Relaxed structures from a DFT study of the reaction O-H* + ZrCp(NMe2)3 → O-Zr(C5H5)(NMe2)2* + HNMe2 (first ligand exchange) on hydroxylated α-Al2O3(0001), with 5.1 terminal OH and 5.1 bridging OH per nm²

They can include metastable forms and reference structures, such as a clean host or a free molecule. Learned potentials proposed many of the starting structures, and made any amorphous part.

A slab (Al56C9H44N2O98Zr), relaxed in r2SCAN+rVV10 with the first 56 atoms held:
210
Lattice="12.5758 0 0 -6.2879 10.891 0 0 0 32.5" pbc="T T F"
H 12.078 0.426 6.001
H 7.579 1.984 6.002
H 3.086 3.545 6.004
H -1.402 5.098 6.001
H 6.686 6.653 6.001
H 2.189 8.203 6
H -2.3 9.76 6
O 7.993 1.371 6.608
O 3.509 2.935 6.607
O -0.982 4.489 6.608
O 7.103 6.043 6.608
O 2.608 7.594 6.608
O -1.886 9.149 6.608
O 6.199 10.703 6.608
H 1.772 1.181 8.071
H 9.855 2.739 8.071
H 5.36 4.297 8.069
H 0.868 5.855 8.068
H -3.622 7.409 8.069
H 4.464 8.963 8.069
H -0.028 10.52 8.068
Al 7.934 1.521 8.303
Al 3.443 3.078 8.303
Al -1.048 4.633 8.303
Al 7.036 6.189 8.303
Al 2.545 7.744 8.303
Al -1.947 9.3 8.302
Al 6.138 10.855 8.303
O 1.209 1.086 8.858
O 9.293 2.642 8.858
O 4.803 4.198 8.859
O 0.311 5.755 8.858
O -4.18 7.31 8.858
O 3.904 8.866 8.857
O -0.588 10.422 8.857
O 10.981 0.625 9.012
O 3.784 1.529 9.037
O 6.489 2.181 9.012
O -0.707 3.085 9.038
O 1.997 3.737 9.011
O 7.378 4.64 9.038
O -2.493 5.293 9.012
O 2.887 6.196 9.038
O 5.591 6.848 9.012
O -1.605 7.752 9.038
O 1.1 8.405 9.012
O 6.479 9.307 9.038
O -3.392 9.96 9.012
O 1.988 10.864 9.038
Al 5.336 1.127 9.858
Al 0.844 2.683 9.858
Al 8.929 4.239 9.858
Al 4.438 5.794 9.858
Al -0.054 7.351 9.858
Al -4.545 8.906 9.858
Al 3.539 10.462 9.858
Al 2.732 0.52 10.202
Al 10.817 2.076 10.205
Al 6.326 3.632 10.202
Al 1.834 5.188 10.202
Al -2.657 6.744 10.202
Al 5.426 8.301 10.202
Al 0.937 9.856 10.203
O 4.304 0.079 11.096
O 6.747 0.548 11.128
O 9.608 0.964 11.142
O -0.187 1.635 11.101
O 2.253 2.101 11.128
O 5.116 2.519 11.14
O 7.898 3.191 11.099
O 10.339 3.661 11.131
O 0.624 4.075 11.141
O 3.408 4.744 11.096
O 5.848 5.214 11.127
O 8.709 5.631 11.142
O -1.085 6.303 11.098
O 1.355 6.772 11.127
O 4.219 7.188 11.136
O 6.998 7.86 11.097
O -3.136 8.329 11.126
O -0.274 8.744 11.139
O 2.509 9.415 11.096
O 4.95 9.885 11.13
O -4.766 10.3 11.142
Al 12.56 0.004 11.962
Al 8.069 1.561 11.956
Al 3.577 3.113 11.952
Al -0.912 4.673 11.959
Al 7.169 6.229 11.951
Al 2.681 7.783 11.95
Al -1.812 9.341 11.951
Al 5.408 1.031 12.461
Al 0.911 2.585 12.464
Al 8.999 4.143 12.465
Al 4.509 5.694 12.459
Al 0.017 7.256 12.461
Al -4.478 8.812 12.458
Al 3.611 10.368 12.464
O 8.36 0.069 13.28
O 11.222 0.491 13.296
O 1.086 0.954 13.329
O 3.869 1.625 13.274
O 6.729 2.043 13.291
O 9.172 2.512 13.321
O -0.625 3.184 13.281
O 2.239 3.596 13.282
O 4.683 4.065 13.322
O 7.458 4.736 13.281
O -2.251 5.161 13.294
O 0.185 5.624 13.319
O 2.972 6.293 13.264
O 5.83 6.706 13.281
O 8.269 7.181 13.311
O -1.527 7.849 13.272
O 1.341 8.269 13.285
O 3.785 8.736 13.316
O 6.564 9.41 13.28
O -3.155 9.822 13.288
O -0.711 10.292 13.316
Al 2.659 0.51 14.219
Al 10.742 2.077 14.225
Al 6.252 3.624 14.23
Al 1.762 5.178 14.207
Al -2.74 6.745 14.205
Al 5.356 8.293 14.216
Al 0.861 9.849 14.225
Al 7.234 6.128 14.549
Al 2.755 7.688 14.543
Al -1.747 9.244 14.546
Al 8.142 1.465 14.554
Al 3.648 3.016 14.55
Al -0.843 4.585 14.565
Al -6.232 10.801 14.569
O 6.988 0.414 15.408
O 9.69 1.058 15.383
O 2.496 1.96 15.4
O 5.196 2.614 15.389
O -2 3.533 15.409
O 0.708 4.167 15.374
O 6.081 5.085 15.423
O 8.796 5.736 15.366
O 1.604 6.623 15.377
O 4.301 7.281 15.371
O -2.897 8.193 15.408
O -0.203 8.84 15.366
O 5.186 9.747 15.409
O -4.678 10.385 15.403
O 3.276 4.604 15.549
O 6.857 7.725 15.522
O -0.305 1.506 15.59
O 7.773 3.061 15.557
O -1.179 6.182 15.615
O 2.38 9.268 15.576
O -2.109 10.84 15.551
Al 5.539 1.062 16.113
Al 1.061 2.63 16.122
Al 9.127 4.19 16.122
Al 4.618 5.736 16.114
Al 0.193 7.315 16.113
Al -4.357 8.819 16.12
Al 3.737 10.4 16.121
H 2.718 4.51 16.34
H 6.319 7.637 16.327
H -2.68 10.753 16.331
H 11.699 1.408 16.37
H 7.241 2.946 16.361
H -1.793 6.1 16.362
H 1.861 9.116 16.389
O 5.461 1.186 17.812
O 1.104 2.825 17.814
O 9.048 4.286 17.803
O 4.43 5.901 17.799
O 0.433 7.634 17.774
O -4.536 8.793 17.812
O 3.688 10.548 17.818
H 0.963 7.055 18.324
H 5.836 0.532 18.402
H 1.567 2.225 18.399
H -4.294 8.04 18.364
H 4.114 9.929 18.411
H 4.617 5.243 18.466
H 6.057 3.759 18.602
H -2.132 7.893 18.707
H -1.665 6.191 18.868
H 10.142 2.16 19.309
C -2.072 7.053 19.413
C 6.46 3.938 19.588
H -0.722 2.368 19.662
Zr 8.898 4.703 19.719
H 7.38 1.961 20.035
H 5.998 6.078 20.008
N -3.362 6.73 20.012
C 10.846 2.481 20.085
H -1.318 7.318 20.167
C 7.17 2.974 20.345
C 6.43 5.14 20.328
H -3.838 8.768 20.334
N -1.977 3.853 20.483
H 10.748 1.781 20.931
C -3.831 7.805 20.862
H -0.039 4.241 21.21
H 7.73 7.608 21.205
C -1.091 4.294 21.529
C 7.557 3.574 21.567
C 7.108 4.911 21.554
H -3.188 7.927 21.747
H -1.307 5.329 21.806
H 7.258 5.634 22.341
H 8.121 3.099 22.355
H -1.183 3.677 22.438

A slab (Al56C9H44N2O98Zr), relaxed in r2SCAN+rVV10 with the first 56 atoms held:
210
Lattice="12.5758 0 0 -6.2879 10.891 0 0 0 32.5" pbc="T T F"
H 12.078 0.426 6.001
H 7.579 1.984 6.002
H 3.086 3.545 6.004
H -1.402 5.098 6.001
H 6.686 6.653 6.001
H 2.189 8.203 6
H -2.3 9.76 6
O 7.993 1.371 6.608
O 3.509 2.935 6.607
O -0.982 4.489 6.608
O 7.103 6.043 6.608
O 2.608 7.594 6.608
O -1.886 9.149 6.608
O 6.199 10.703 6.608
H 1.772 1.181 8.071
H 9.855 2.739 8.071
H 5.36 4.297 8.069
H 0.868 5.855 8.068
H -3.622 7.409 8.069
H 4.464 8.963 8.069
H -0.028 10.52 8.068
Al 7.934 1.521 8.303
Al 3.443 3.078 8.303
Al -1.048 4.633 8.303
Al 7.036 6.189 8.303
Al 2.545 7.744 8.303
Al -1.947 9.3 8.302
Al 6.138 10.855 8.303
O 1.209 1.086 8.858
O 9.293 2.642 8.858
O 4.803 4.198 8.859
O 0.311 5.755 8.858
O -4.18 7.31 8.858
O 3.904 8.866 8.857
O -0.588 10.422 8.857
O 10.981 0.625 9.012
O 3.784 1.529 9.037
O 6.489 2.181 9.012
O -0.707 3.085 9.038
O 1.997 3.737 9.011
O 7.378 4.64 9.038
O -2.493 5.293 9.012
O 2.887 6.196 9.038
O 5.591 6.848 9.012
O -1.605 7.752 9.038
O 1.1 8.405 9.012
O 6.479 9.307 9.038
O -3.392 9.96 9.012
O 1.988 10.864 9.038
Al 5.336 1.127 9.858
Al 0.844 2.683 9.858
Al 8.929 4.239 9.858
Al 4.438 5.794 9.858
Al -0.054 7.351 9.858
Al -4.545 8.906 9.858
Al 3.539 10.462 9.858
Al 2.732 0.52 10.202
Al 10.817 2.077 10.204
Al 6.325 3.632 10.204
Al 1.834 5.188 10.203
Al -2.657 6.744 10.204
Al 5.427 8.3 10.202
Al 0.936 9.856 10.203
O 4.305 0.079 11.096
O 6.746 0.548 11.127
O 9.607 0.964 11.141
O -0.187 1.636 11.098
O 2.254 2.104 11.127
O 5.116 2.52 11.139
O 7.898 3.192 11.1
O 10.339 3.66 11.131
O 0.624 4.076 11.141
O 3.407 4.746 11.097
O 5.848 5.215 11.129
O 8.709 5.631 11.143
O -1.085 6.302 11.099
O 1.356 6.771 11.128
O 4.219 7.187 11.139
O 7 7.858 11.098
O -3.135 8.328 11.128
O -0.273 8.743 11.139
O 2.508 9.415 11.096
O 4.949 9.884 11.127
O -4.765 10.3 11.139
Al 12.561 0.004 11.954
Al 8.069 1.562 11.956
Al 3.578 3.115 11.952
Al -0.913 4.672 11.958
Al 7.17 6.227 11.957
Al 2.68 7.784 11.951
Al -1.81 9.34 11.951
Al 5.407 1.032 12.461
Al 0.913 2.587 12.462
Al 8.998 4.142 12.466
Al 4.508 5.696 12.462
Al 0.016 7.254 12.462
Al -4.475 8.809 12.459
Al 3.609 10.369 12.46
O 8.359 0.07 13.278
O 11.221 0.49 13.29
O 1.087 0.956 13.32
O 3.868 1.626 13.272
O 6.728 2.043 13.288
O 9.172 2.51 13.321
O -0.624 3.184 13.281
O 2.238 3.599 13.285
O 4.684 4.068 13.323
O 7.459 4.738 13.285
O -2.252 5.158 13.291
O 0.188 5.624 13.324
O 2.969 6.293 13.271
O 5.833 6.709 13.286
O 8.271 7.18 13.32
O -1.525 7.849 13.272
O 1.34 8.268 13.286
O 3.781 8.737 13.312
O 6.564 9.408 13.271
O -3.152 9.822 13.287
O -0.71 10.292 13.316
Al 2.66 0.514 14.215
Al 10.742 2.074 14.227
Al 6.254 3.625 14.232
Al 1.761 5.18 14.22
Al -2.734 6.739 14.214
Al 5.353 8.295 14.205
Al 0.861 9.851 14.221
Al 3.648 3.02 14.549
Al 2.75 7.689 14.546
Al -1.744 9.244 14.547
Al 8.14 1.463 14.555
Al -0.844 4.579 14.563
Al 7.24 6.13 14.561
Al -6.233 10.802 14.552
O 6.984 0.414 15.409
O 9.688 1.055 15.387
O 2.497 1.963 15.396
O 5.192 2.615 15.384
O -2.001 3.531 15.41
O 0.706 4.168 15.387
O 6.083 5.089 15.427
O 8.798 5.729 15.381
O 1.6 6.635 15.4
O 4.303 7.286 15.363
O -2.892 8.191 15.405
O -0.197 8.84 15.368
O 5.193 9.744 15.397
O -4.683 10.393 15.384
O 7.764 3.059 15.545
O -0.312 1.504 15.57
O 3.275 4.611 15.551
O -1.195 6.176 15.584
O 6.873 7.732 15.556
O 2.381 9.279 15.562
O -2.108 10.838 15.558
Al 5.537 1.069 16.117
Al 1.057 2.62 16.115
Al 9.123 4.175 16.134
Al 4.621 5.741 16.115
Al 0.166 7.306 16.117
Al -4.34 8.842 16.114
Al 3.748 10.394 16.113
H 6.29 7.655 16.328
H -2.67 10.74 16.345
H 11.705 1.405 16.36
H 7.244 2.946 16.359
H 2.731 4.511 16.351
H -1.778 6.079 16.354
H 1.845 9.158 16.365
O 5.462 1.204 17.816
O 1.06 2.739 17.814
O 9.007 4.178 17.813
O 4.409 5.925 17.789
O 0.193 7.541 17.806
O -4.4 8.937 17.816
O 3.723 10.477 17.813
H 5.878 0.573 18.403
H 1.51 2.109 18.377
H 0.701 6.993 18.403
H -3.924 8.332 18.384
H 4.178 9.847 18.371
H 4.783 5.446 18.525
H 6.919 6.381 18.653
H -0.299 5.093 18.782
H -1.175 3.593 19.057
H 8.545 0.582 19.449
H 7.457 1.968 19.399
H 5.976 3.994 19.506
C -0.761 4.475 19.566
C 7.099 5.933 19.618
Zr 9.056 4.27 19.791
C 8.185 1.442 20.029
C 6.595 4.684 20.067
H 0.041 4.099 20.215
N -1.781 5.189 20.317
N 9.275 2.322 20.396
H -0.813 7.064 20.362
C 7.909 6.464 20.638
H -4.133 7.403 20.605
H 10.708 0.806 20.69
H 7.641 1.066 20.913
C -1.242 6.312 21.04
C 10.261 1.664 21.215
C 7.085 4.46 21.378
H 11.064 2.356 21.477
H -2.018 6.794 21.634
C 7.91 5.55 21.723
H -0.443 5.995 21.726
H 6.887 3.591 21.987
H 9.828 1.281 22.153
H 8.451 5.666 22.65

A slab (Al56C9H44N2O98Zr), relaxed in r2SCAN+rVV10 with the first 56 atoms held:
210
Lattice="12.5758 0 0 -6.2879 10.891 0 0 0 32.5" pbc="T T F"
H 12.078 0.426 6.001
H 7.579 1.984 6.002
H 3.086 3.545 6.004
H -1.402 5.098 6.001
H 6.686 6.653 6.001
H 2.189 8.203 6
H -2.3 9.76 6
O 7.993 1.371 6.608
O 3.509 2.935 6.607
O -0.982 4.489 6.608
O 7.103 6.043 6.608
O 2.608 7.594 6.608
O -1.886 9.149 6.608
O 6.199 10.703 6.608
H 1.772 1.181 8.071
H 9.855 2.739 8.071
H 5.36 4.297 8.069
H 0.868 5.855 8.068
H -3.622 7.409 8.069
H 4.464 8.963 8.069
H -0.028 10.52 8.068
Al 7.934 1.521 8.303
Al 3.443 3.078 8.303
Al -1.048 4.633 8.303
Al 7.036 6.189 8.303
Al 2.545 7.744 8.303
Al -1.947 9.3 8.302
Al 6.138 10.855 8.303
O 1.209 1.086 8.858
O 9.293 2.642 8.858
O 4.803 4.198 8.859
O 0.311 5.755 8.858
O -4.18 7.31 8.858
O 3.904 8.866 8.857
O -0.588 10.422 8.857
O 10.981 0.625 9.012
O 3.784 1.529 9.037
O 6.489 2.181 9.012
O -0.707 3.085 9.038
O 1.997 3.737 9.011
O 7.378 4.64 9.038
O -2.493 5.293 9.012
O 2.887 6.196 9.038
O 5.591 6.848 9.012
O -1.605 7.752 9.038
O 1.1 8.405 9.012
O 6.479 9.307 9.038
O -3.392 9.96 9.012
O 1.988 10.864 9.038
Al 5.336 1.127 9.858
Al 0.844 2.683 9.858
Al 8.929 4.239 9.858
Al 4.438 5.794 9.858
Al -0.054 7.351 9.858
Al -4.545 8.906 9.858
Al 3.539 10.462 9.858
Al 2.733 0.52 10.203
Al 10.816 2.076 10.202
Al 6.326 3.632 10.203
Al 1.834 5.188 10.202
Al -2.658 6.744 10.202
Al 5.428 8.3 10.203
Al 0.936 9.856 10.202
O 4.306 0.079 11.097
O 6.746 0.548 11.129
O 9.607 0.964 11.14
O -0.187 1.635 11.095
O 2.255 2.104 11.126
O 5.117 2.52 11.139
O 7.897 3.191 11.099
O 10.338 3.659 11.127
O 0.624 4.076 11.139
O 3.408 4.746 11.098
O 5.849 5.216 11.13
O 8.708 5.632 11.141
O -1.085 6.303 11.097
O 1.356 6.771 11.126
O 4.218 7.187 11.14
O 6.999 7.858 11.099
O -3.136 8.327 11.128
O -0.274 8.743 11.14
O 2.508 9.415 11.097
O 4.949 9.885 11.128
O -4.765 10.299 11.139
Al 12.561 0.006 11.953
Al 8.069 1.56 11.956
Al 3.579 3.115 11.953
Al -0.915 4.672 11.951
Al 7.172 6.228 11.959
Al 2.679 7.783 11.951
Al -1.812 9.339 11.955
Al 5.408 1.03 12.462
Al 0.914 2.589 12.459
Al 8.997 4.143 12.464
Al 4.51 5.696 12.463
Al 0.014 7.254 12.461
Al -4.476 8.811 12.462
Al 3.609 10.367 12.46
O 8.36 0.07 13.279
O 11.219 0.491 13.292
O 1.084 0.959 13.313
O 3.869 1.626 13.272
O 6.729 2.042 13.29
O 9.171 2.509 13.32
O -0.625 3.183 13.272
O 2.239 3.6 13.285
O 4.684 4.067 13.324
O 7.46 4.739 13.282
O -2.254 5.156 13.283
O 0.189 5.623 13.316
O 2.971 6.292 13.275
O 5.832 6.712 13.292
O 8.272 7.182 13.323
O -1.524 7.849 13.279
O 1.338 8.264 13.284
O 3.783 8.735 13.316
O 6.559 9.408 13.272
O -3.151 9.822 13.285
O -0.709 10.29 13.321
Al 2.657 0.515 14.211
Al 10.741 2.075 14.218
Al 6.255 3.625 14.232
Al 1.759 5.18 14.216
Al -2.733 6.737 14.222
Al 5.355 8.297 14.214
Al 0.863 9.846 14.222
Al -0.846 4.576 14.547
Al 2.751 7.686 14.546
Al 8.14 1.463 14.556
Al 3.65 3.019 14.551
Al 7.242 6.134 14.563
Al -1.744 9.244 14.555
Al -6.237 10.807 14.552
O 6.987 0.411 15.409
O 9.693 1.057 15.391
O 2.494 1.966 15.395
O 5.194 2.612 15.387
O -1.999 3.528 15.399
O 0.703 4.173 15.375
O 6.084 5.086 15.417
O 8.796 5.725 15.379
O 1.6 6.635 15.403
O 4.301 7.289 15.379
O -2.897 8.194 15.416
O -0.195 8.835 15.384
O 5.192 9.75 15.407
O -4.686 10.398 15.36
O 2.373 9.281 15.536
O -0.307 1.512 15.576
O 7.768 3.057 15.553
O 3.278 4.611 15.561
O -1.211 6.171 15.551
O 6.882 7.733 15.576
O -2.112 10.838 15.559
Al 5.538 1.062 16.117
Al 1.059 2.631 16.115
Al 9.131 4.174 16.129
Al 4.63 5.739 16.116
Al 0.151 7.285 16.11
Al -4.341 8.867 16.123
Al 3.735 10.389 16.11
H 11.684 1.43 16.346
H -1.759 6.056 16.345
H 1.846 9.177 16.346
H 7.247 2.943 16.366
H 2.724 4.505 16.354
H 6.306 7.641 16.353
H -2.662 10.734 16.355
O 5.457 1.16 17.816
O 1.096 2.817 17.811
O 9.061 4.187 17.81
O 4.526 5.9 17.811
O 0.074 7.373 17.812
O -4.412 9.114 17.801
O 3.587 10.411 17.806
H 5.933 0.569 18.398
H 1.541 2.188 18.38
H 4.792 5.217 18.426
H 0.557 6.768 18.375
H 4.031 9.79 18.382
H -3.981 8.628 18.502
H -2.466 7.089 18.569
H -1.035 1.802 18.954
H 9.775 1.857 19.052
H 6.44 4.619 19.329
H 5.655 3.032 19.414
H 7.526 6.9 19.39
C -2.821 6.757 19.535
C 10.696 1.914 19.648
Zr 9.183 4.262 19.781
C 6.265 3.752 19.981
C 8.406 6.651 19.968
H 10.68 1.04 20.314
N -1.797 3.16 20.396
N 7.533 3.183 20.382
H 0.304 3.219 20.516
C -1.993 6.31 20.583
H -0.916 6.253 20.552
H 6.786 1.251 20.787
H 5.672 4.105 20.841
C -0.583 3.243 21.166
C 7.374 2.053 21.262
C 8.412 6.153 21.293
H 8.347 1.64 21.532
H -0.557 4.164 21.747
C -2.821 5.928 21.667
H -0.499 2.4 21.867
H 7.54 5.956 21.899
H 6.849 2.322 22.193
H -2.487 5.527 22.612

A slab (Al56C9H44N2O98Zr), relaxed in r2SCAN+rVV10 with the first 56 atoms held:
210
Lattice="12.5758 0 0 -6.2879 10.891 0 0 0 32.5" pbc="T T F"
H 12.078 0.426 6.001
H 7.579 1.984 6.002
H 3.086 3.545 6.004
H -1.402 5.098 6.001
H 6.686 6.653 6.001
H 2.189 8.203 6
H -2.3 9.76 6
O 7.993 1.37 6.608
O 3.509 2.935 6.608
O -0.982 4.489 6.608
O 7.103 6.042 6.608
O 2.608 7.594 6.608
O -1.886 9.149 6.608
O 6.199 10.703 6.608
H 1.772 1.181 8.071
H 9.855 2.739 8.071
H 5.36 4.297 8.069
H 0.868 5.855 8.068
H -3.622 7.409 8.068
H 4.464 8.963 8.068
H -0.028 10.52 8.068
Al 7.934 1.521 8.303
Al 3.443 3.078 8.302
Al -1.048 4.634 8.303
Al 7.036 6.189 8.303
Al 2.545 7.744 8.302
Al -1.947 9.3 8.302
Al 6.138 10.856 8.303
O 1.209 1.086 8.858
O 9.294 2.642 8.858
O 4.803 4.198 8.859
O 0.311 5.755 8.858
O -4.18 7.31 8.858
O 3.904 8.866 8.857
O -0.588 10.422 8.856
O 10.981 0.625 9.012
O 3.784 1.529 9.038
O 6.489 2.181 9.012
O -0.707 3.085 9.038
O 1.997 3.737 9.012
O 7.378 4.64 9.038
O -2.493 5.293 9.012
O 2.887 6.196 9.038
O 5.591 6.848 9.012
O -1.605 7.752 9.038
O 1.1 8.405 9.012
O 6.479 9.307 9.038
O -3.392 9.96 9.012
O 1.988 10.864 9.038
Al 5.336 1.127 9.858
Al 0.844 2.683 9.858
Al 8.929 4.239 9.858
Al 4.438 5.794 9.858
Al -0.054 7.351 9.858
Al -4.545 8.906 9.858
Al 3.54 10.462 9.858
Al 2.733 0.522 10.203
Al 10.813 2.076 10.202
Al 6.326 3.631 10.206
Al 1.836 5.187 10.203
Al -2.659 6.745 10.201
Al 5.426 8.298 10.203
Al 0.936 9.859 10.203
O 4.302 0.081 11.099
O 6.745 0.547 11.127
O 9.605 0.96 11.136
O -0.186 1.635 11.098
O 2.255 2.105 11.13
O 5.114 2.52 11.139
O 7.895 3.194 11.099
O 10.339 3.666 11.121
O 0.625 4.078 11.137
O 3.408 4.745 11.104
O 5.847 5.215 11.129
O 8.708 5.635 11.14
O -1.088 6.305 11.1
O 1.355 6.772 11.129
O 4.219 7.188 11.137
O 7 7.859 11.101
O -3.134 8.33 11.131
O -0.275 8.742 11.142
O 2.507 9.413 11.098
O 4.949 9.881 11.127
O -4.765 10.299 11.141
Al 12.558 0.003 11.949
Al -0.917 4.671 11.943
Al 2.684 7.781 11.947
Al 8.067 1.56 11.972
Al 3.586 3.115 11.962
Al 7.169 6.223 11.957
Al -1.812 9.346 11.955
Al 5.409 1.04 12.465
Al 0.919 2.584 12.456
Al 8.983 4.141 12.457
Al 4.515 5.678 12.473
Al 0.013 7.261 12.459
Al -4.475 8.813 12.458
Al 3.6 10.373 12.457
O 8.362 0.079 13.285
O 11.224 0.484 13.281
O 1.092 0.956 13.326
O 3.864 1.63 13.279
O 6.716 2.034 13.29
O 9.192 2.502 13.274
O -0.62 3.187 13.266
O 2.234 3.601 13.285
O 7.458 4.76 13.286
O -2.265 5.157 13.296
O 0.184 5.628 13.316
O 2.972 6.299 13.273
O 5.823 6.717 13.289
O 8.272 7.19 13.328
O -1.525 7.852 13.285
O 1.337 8.272 13.291
O 3.779 8.742 13.317
O 6.565 9.412 13.278
O -3.157 9.823 13.296
O -0.711 10.289 13.316
O 4.697 4.065 13.351
Al 2.669 0.52 14.23
Al 10.736 2.065 14.183
Al 1.76 5.184 14.201
Al -2.741 6.747 14.216
Al 5.348 8.303 14.205
Al 0.863 9.871 14.214
Al 6.308 3.597 14.351
Al -0.851 4.58 14.534
Al 7.218 6.14 14.547
Al 2.741 7.7 14.542
Al -6.229 10.803 14.549
Al 8.12 1.522 14.589
Al 3.65 3.026 14.552
Al -1.742 9.257 14.555
O 6.993 0.402 15.419
O 9.696 1.074 15.379
O 2.481 1.982 15.414
O 5.148 2.63 15.439
O -1.995 3.52 15.387
O 0.692 4.185 15.384
O 8.771 5.746 15.416
O 1.596 6.637 15.395
O 4.289 7.308 15.388
O -2.891 8.202 15.427
O -0.196 8.841 15.392
O 5.187 9.758 15.408
O -4.684 10.404 15.41
O -0.315 1.505 15.544
O 7.737 3.057 15.464
O 3.25 4.628 15.533
O 6.072 5.128 15.46
O 6.857 7.748 15.523
O -2.098 10.866 15.526
O -1.22 6.174 15.56
O 2.382 9.287 15.566
Al 9.025 4.096 15.942
Al 5.576 1.102 16.138
Al 1.027 2.63 16.096
Al 4.588 5.751 16.106
Al 0.15 7.286 16.098
Al -4.359 8.841 16.107
Al 3.733 10.416 16.099
H 11.684 1.397 16.316
H 2.675 4.555 16.311
H -1.826 6.054 16.307
H 6.285 7.67 16.302
H 1.798 9.198 16.336
H -2.62 10.78 16.339
H 10.39 3.78 17.703
O 9.511 4.191 17.7
O 5.345 0.999 17.836
O 0.882 2.743 17.808
O 4.357 5.857 17.805
O 0.192 7.352 17.816
O -4.522 8.814 17.818
O 3.699 10.563 17.812
H 6.415 3.914 17.992
H 5.679 0.248 18.326
H 0.868 6.837 18.259
H -4.303 8.019 18.308
H 1.36 2.13 18.367
H 4.504 5.112 18.387
H 4.145 9.91 18.354
C 6.658 3.889 19.047
H -2.245 7.771 18.974
H -1.651 6.133 19.177
H 7.505 1.847 19.255
H 9.972 1.831 19.6
H -0.86 2.02 19.707
C 7.245 2.787 19.719
Zr 8.987 4.574 19.748
C -2.161 6.956 19.702
H 6.071 5.907 19.773
C 6.473 4.927 19.988
C 10.775 2.212 20.239
N -3.456 6.537 20.23
H -4.229 8.5 20.374
N -1.95 3.634 20.51
H -1.475 7.282 20.494
H 0.097 4.001 20.831
C -4.116 7.588 20.973
C 7.432 3.146 21.072
H 10.776 1.621 21.166
C 6.966 4.476 21.237
C -0.871 4.135 21.334
H 7.472 7.264 21.294
H -1.003 5.196 21.546
H 7.865 2.523 21.841
H -3.533 7.855 21.866
H 6.978 5.039 22.158
H -0.822 3.602 22.294
